Computed values

According to r2SCANh, Bi16Zr7GeO40 (Cm) has a cell volume per atom of 13.2 Å³ per atom.